According to DFT-HSE06, Mn on B's site in BN (F-43m) (charge +1, spin 1/2, about D2d symmetry, nucleus: B with 4 N at 1.56 to 1.57 Å, 3.62 Å from the atom with the most spin, mean of 2 alike) (remark: in a test radical the isotropic part was over 25% off the all-electron value) has a smallest-magnitude principal value of the ¹¹B hyperfine tensor of -0.26 MHz, a boron-11 HFC principal value (second largest in magnitude) of -0.29 MHz, a largest-magnitude principal value of A(¹¹B) of 1.61 MHz and a part of the ¹¹B hyperfine constant a<sub>iso</sub> due to core-electron spin polarization of 0.00 MHz.